Sc2PAs (space group R-3m) | HISS | N(E) within ~0.4 eV of EF 0.067 states/eV per atom
GaAg14Ge (space group Amm2) | r2SCAN+SOC | N(E) within ~0.4 eV of EF 0.276 states/eV per atom
Y2NiGe3 (space group P6/mmm), neutral Ge vacancy, 24-atom cell | HSE | N(E) within ~0.4 eV of EF 0.345 states/eV per atom
CuAu5Mn (space group P4/mmm) | r²SCAN | N(E) within ~0.4 eV of EF 0.255 states/eV per atom | highest spin magnetic moment among all atomic sites 4.489 μ_B
YAuBi2 (space group P4/mmm), neutral Au-on-Bi antisite, 32-atom cell | vdW-DF2 | N(E) within ~0.4 eV of EF 0.468 states/eV per atom
Al3Au2Y3 (space group P31m) | HSE | N(E) within ~0.4 eV of EF 0.475 states/eV per atom
Sr3CaAg4 (space group P4/mmm), neutral Sr vacancy (site 1 of 3), 32-atom cell | HSE | N(E) within ~0.4 eV of EF 0.604 states/eV per atom
HfAs (space group R3m), point defect Ta_Hf (site 2 of 2), 1 of 14 replaced | optB86b-vdW | N(E) within ~0.4 eV of EF 0.385 states/eV per atom
Ru2LaGeP (space group I4mm) | r2SCAN-L | N(E) within ~0.4 eV of EF 0.418 states/eV per atom
Sn3CuAu2 (space group C2/m) | GGA-PBEsol | N(E) within ~0.4 eV of EF 0.366 states/eV per atom | shear modulus (VRH average) 27.43 GPa | E_Hill 74.81 GPa | Poisson's ratio (Voigt–Reuss–Hill average) 0.364 | longitudinal wave velocity of the polycrystalline aggregate 3.463 km/s | transverse sound velocity vt of the polycrystalline aggregate 1.603 km/s
TiCr2 (space group Fd-3m), Ag substituting for Ti, 12.5% Ag | GGA-PBEsol | N(E) within ~0.4 eV of EF 0.887 states/eV per atom
MoNb2SiGe (space group Pmc2_1) | SCAN | N(E) within ~0.4 eV of EF 0.582 states/eV per atom
MoV5 (space group P-3m1), neutral vanadium on the Mo site, 36-atom supercell | r²SCAN | N(E) within ~0.4 eV of EF 1.398 states/eV per atom
Rh4ScMg (space group F-43m) | GGA-PBEsol | N(E) within ~0.4 eV of EF 0.872 states/eV per atom
AgNiPd6 (space group P4/mmm), point defect V_Ag (q = 0), 32-atom supercell | r²SCAN | N(E) within ~0.4 eV of EF 1.079 states/eV per atom | DOS spin polarization near EF -41.43 % | total magnetic moment per cell 11.52 μ_B | highest spin magnetic moment among all atomic sites 1.139 μ_B
Sc4CSb2 (space group I4/mmm), point defect Bi_Sb, 1 of 10 replaced | GGA-PBEsol | N(E) within ~0.4 eV of EF 0.736 states/eV per atom
ZnPt2Sc (space group P4/mmm) | r²SCAN | N(E) within ~0.4 eV of EF 0.253 states/eV per atom
BiCu2O4 (space group C2/c), point defect Te_Bi, 1 of 4 replaced | r²SCAN | N(E) within ~0.4 eV of EF 0.241 states/eV per atom | DOS spin polarization near EF 42.39 % | total magnetic moment per cell 4.778 μ_B | highest spin magnetic moment among all atomic sites 0.577 μ_B
YSb4Te7 (space group P-3m1), point defect V_Te (q = 0) (site 1 of 4), 36-atom supercell | optB88-vdW | N(E) within ~0.4 eV of EF 0.319 states/eV per atom
LaIrAl6 (space group P4/mmm), Y substituting for La, 1 in 4 | r2SCAN+SOC | N(E) within ~0.4 eV of EF 0.308 states/eV per atom
Ru2B3 (space group P6_3/mmc), point defect Na_Ru, 1 of 16 replaced | HSE | N(E) within ~0.4 eV of EF 0.148 states/eV per atom
Sn2Al3RuSc3 (space group P-62m), point defect Lu_Sc, 1 of 9 replaced | r2SCAN+SOC | N(E) within ~0.4 eV of EF 0.283 states/eV per atom
SrCaCu2P2 (space group P-3m1), neutral Ca-on-Cu antisite, 24-atom cell | r2SCAN-L | N(E) within ~0.4 eV of EF 0.312 states/eV per atom
ZnMoTa2 (space group P4/mmm), point defect Zn_Ta (q = 0), 32-atom supercell | r²SCAN | N(E) within ~0.4 eV of EF 0.553 states/eV per atom